Simulation summary

With r2SCAN meta-GGA, we obtain for a F–Hf defect pair (F_O–Hf_Si) in alpha-quartz SiO2 (P3221) (net spin moment: 0 μB for charge +1, 1 μB for charge 0, metastable defect configuration for charge +1) (remark: it has rearranged away from the named sites; one charge is never the lowest (negative U); from an extrapolated curve; such values missed their lab check) a Franck–Condon relaxation energy in charge state 0 after a vertical transition from charge state +1 of 3.52 eV.
With collision-limit rate theory on CCSD(T)//ωB97X-D3(BJ), we obtain for the gas-phase reaction CuI + H2O2 → Cu(OOH) + HI (remark: the same calculation in ωB97M-V missed its lab check on rates; no saddle was found, and the real rate may be far lower) an upper bound on log10(k∞/cm³ molecule⁻¹ s⁻¹) at 100 °C of -30.8, an upper bound on log10(k∞/cm³ molecule⁻¹ s⁻¹) at 200 °C of -26.1, an upper bound on log10(k∞/cm³ molecule⁻¹ s⁻¹) at 300 °C of -23.1 and an upper bound on log10(k∞/cm³ molecule⁻¹ s⁻¹) at 400 °C of -20.9.